| Crystal | Symmetry | Case | Functional | Remark | Result |
|---|---|---|---|---|---|
| Mn-Pt-Ni compound MnPt₂Ni₄ | C2/m, No. 12 | - | LDA | - | density of states N(E) averaged over approximately EF ± 0.2 eV 1.551 states/eV per atom; near-EF spin polarization -34.50 %; largest local magnetic moment (spin contribution) 3.296 μ_B |
| Fe-Co compound Fe₃Co | Immm, No. 71 | (010) in-plane biaxial strain of +3% | GGA-PBEsol | - | mean atomic volume 11.5 Å3/atom |
| Zr-Zn-Ga-Pd compound Zr₈Zn₂GaPd | P422, No. 89 | - | PET-OMat-S (machine-learned potential) | - | B0 97 GPa |
| Cd2SiO4 | Pbam | - | HSE06 | - | calculated direct gap Eg,dir 2.623 eV |
| W-Ni compound WNi₈ | I4/mmm, No. 139 | - | BEEF-vdW | - | heat of formation -0.06 eV per atom |
| BaLaFeRuO₆ | I4̄, No. 82 | - | GGA-PBEsol | doubtful | mean atomic volume 12.2 Å3/atom |
| C₁₂H₈AgN₅O₃ | C2, No. 5 | at 3 gigapascals | LDA | - | calculated band gap Eg 1.39 eV |
| niobium tin selenide (NbSnSe₄) | C2/m, No. 12 | lattice fixed to that of NbSnS₄ | r²SCAN+rVV10 | - | density of states N(E) averaged over approximately EF ± 0.2 eV 0.341 states/eV per atom |